First-principles data

formula; system; method; remark; Ge contribution to the conduction band minimum [%]; difference in conduction band edge energy between spin channels (minority minus majority) [eV]
InAlP2 (P-4m2) with a substitutional Ge concentration of 6.8×10²⁰/cm³ (6.25% of In lattice sites); ordered alloy, periodically repeated neutral dopants, lattice constants fixed at the undoped r2SCAN values, no SOC; DFT-r2SCAN; not checked against measurements; 5.0; 0.023